Calculated properties

Within DFT-HSE06, Sr on Ga's site in β-Ga2O3 (C2/m) (octahedral Ga site, charge -1) is found to have a minimum principal value of the onsite force-constant tensor Φii of the strontium atom of 11.0 eV/Å², a middle eigenvalue of the on-site force-constant matrix of Sr of 16.1 eV/Å² and a Sr self-force constant along the stiffest principal axis of 19.2 eV/Å².